the reaction Ru(Me-amd)2(CO)2* → Ru(Me-amd)2(CO)* + CO* on Ru(10-15) precovered with 10.6 B per nm² (1.69 nm² cell, Me-amd: N,N'-dimethylacetamidinate) was studied in harmonic transition-state theory on rev-vdW-DF2 (remark: this method missed its lab check on clean surfaces' barriers; the barrier may be far too high, as the path may not begin at the reactant's lowest pose; the saddle has no imaginary mode on a rigid slab; the surface itself rearranges; the search may have missed a lower arrangement of the layer; may be too fast, as any rise to the separated fragments isn't counted), where its log10 of the reactive uptake coefficient per gas-surface collision at T = 300 °C equals 0.0.

Within harmonic transition-state theory on RPBE//rev-vdW-DF2, H2O2(ads) → OOH(ads) + H(ads) on Me-amd-precovered (2.5 nm⁻²) Rh(111) (1.57 nm² cell, Me-amd: N,N'-dimethylacetamidinate) (remark: any barrier to entering the layer is left out; may be too fast, as any rise to the separated fragments isn't counted; a reactant or product has no intact minimum) is found to have a log10 of the reactive sticking probability at 300 °C, assuming no blocking by the layer of -7.2.

Within harmonic transition-state theory on RPBE//rev-vdW-DF2, the reaction Mo(CH2CHCH2)Cp(CO)2* → Mo(CH2CHCH2)Cp(CO)* + CO* on Mo(321) precovered with 1.8 CH2CHCH2 per nm² (A = 1.67 nm²) (remark: the layer rearranges into a higher form than its reference, and a lower one may exist; the search may have missed a lower arrangement of the layer; may be too fast, as any rise to the separated fragments isn't counted) is found to have a log10 of the reactive sticking probability at 300 °C, assuming no blocking by the layer of 0.0.

Within harmonic transition-state theory on RPBE//rev-vdW-DF2, MoO2Cl2* → MoO2Cl* + Cl* on the Si-terminated tetragonal MoSi2(112) surface with 4.0 N(CH3)2/nm² preadsorbed (A = 1.24 nm²) (remark: the saddle has no imaginary mode on a rigid slab; the surface itself rearranges; any barrier to entering the layer is left out; may be too fast, as any rise to the separated fragments isn't counted) is found to have a log10 of the reactive sticking probability at 300 °C, assuming no blocking by the layer of -7.8.

the reaction MoCl5* → MoCl4* + Cl* on Si-terminated Mo3Si(110) precovered with 17.7 Mo per nm² (1.35 nm² cell) was studied in harmonic transition-state theory on r2SCAN+rVV10//rev-vdW-DF2 (remark: the same calculation in rev-vdW-DF2 missed its lab check on clean surfaces' barriers; may be too fast, as any rise to the separated fragments isn't counted; a reactant or product has no intact minimum; further bonds break past the saddle), where its log10 of the reactive uptake coefficient per gas-surface collision at T = 300 °C equals 0.0.

Within harmonic transition-state theory on RPBE//rev-vdW-DF2, the elementary step TiCl4* → TiCl3* + Cl* on the Al termination of Al3Ti(110) at 17.1 nm⁻² H precoverage (A = 1.4 nm²) (remark: the search may have missed a lower arrangement of the layer; may be too fast, as any rise to the separated fragments isn't counted) is found to have a log10 of the reactive sticking probability at 300 °C, assuming no blocking by the layer of -5.9.

Si2Cl6(ads) → SiCl2SiCl3(ads) + Cl(ads) on Si-terminated C54-TiSi2(111), Cl-precovered at 8.8 nm⁻² (A = 1.36 nm²) was studied in harmonic transition-state theory on optB88-vdW//rev-vdW-DF2 (remark: the same calculation in rev-vdW-DF2 missed its lab check on clean surfaces' barriers; the layer has a lower arrangement that the search missed; the surface itself rearranges; counts from the reactant's rearranged layer; the search may have missed a lower arrangement of the layer; may include a further rebuilding of the surface; may be too fast, as any rise to the separated fragments isn't counted), where its log10 of the reactive sticking probability at 300 °C, assuming no blocking by the layer equals -16.1.

Within harmonic transition-state theory on RPBE//rev-vdW-DF2, the surface reaction SiH(CH3)3_ads → SiH(CH3)2_ads + CH3_ads on Ir(111) with a Cl precoverage of 7.8 × 10¹⁴ atoms/cm² (A = 1.03 nm²) (remark: the saddle has no imaginary mode on a rigid slab; the layer rearranges into a higher form than its reference, and a lower one may exist; the search may have missed a lower arrangement of the layer; the saddle is mainly another motion than the bond's breaking; may be too fast, as any rise to the separated fragments isn't counted) is found to have a log10 of the reactive sticking probability at 300 °C, assuming no blocking by the layer of -41.2.

Within harmonic transition-state theory on r2SCAN+rVV10//rev-vdW-DF2, the reaction AlCl3* → AlCl2* + Cl* on Al-terminated γ-TiAl(110) precovered with 8.8 Cl per nm² (A = 1.37 nm²) (remark: the same calculation in rev-vdW-DF2 missed its lab check on clean surfaces' barriers; the layer has a lower arrangement that the search missed; the surface itself rearranges; the layer rearranges into a higher form than its reference, and a lower one may exist; the search may have missed a lower arrangement of the layer; may include a further rebuilding of the surface; the layer is metastable; only an estimate, as no saddle converged; the slab's lower magnetic state isn't used; may be too fast, as any rise to the separated fragments isn't counted) is found to have a log10 of the reactive sticking probability at 300 °C, assuming no blocking by the layer of -6.7.

Within harmonic transition-state theory on r2SCAN+rVV10//rev-vdW-DF2, the splitting of surface-bound Al(CH3)2Cl into surface-bound Al(CH3)2 and Cl on the Al/Rh-terminated (110) face of RhAl already carrying 15.8 adsorbed rhodium atoms per square nanometer (A = 1.01 nm²) (remark: the same calculation in rev-vdW-DF2 missed its lab check on clean surfaces' barriers; may be too fast, as any rise to the separated fragments isn't counted) is found to have a log10 of the reactive uptake coefficient per gas-surface collision at T = 300 °C of 0.0.

Within harmonic transition-state theory on r2SCAN+rVV10//rev-vdW-DF2, the reaction SiH3CH3* → CH3* + SiH3* on Ru/Si-terminated CsCl-type RuSi(110) precovered with 7.2 Cl per nm² (A = 0.97 nm²) (remark: the same calculation in rev-vdW-DF2 missed its lab check on clean surfaces' barriers; the barrier may be too high, as the path starts above the reactants' lowest state; the surface itself rearranges; the layer rearranges into a higher form than its reference, and a lower one may exist) is found to have a log10 of the reactive sticking probability at 300 °C, assuming no blocking by the layer of -9.6.

the reaction Si2H6* → 2 SiH3* on Si-terminated IrSi(011) (axes b < a < c) precovered with 2.5 CH2CHCH2 per nm² (A = 1.57 nm²) was studied in harmonic transition-state theory on rev-vdW-DF2 (remark: this method missed its lab check on clean surfaces' barriers; the path may rise further; any barrier to entering the layer is left out; only an estimate, as no saddle converged), where its log10 of the reactive sticking probability at 300 °C, assuming no blocking by the layer equals -3.6.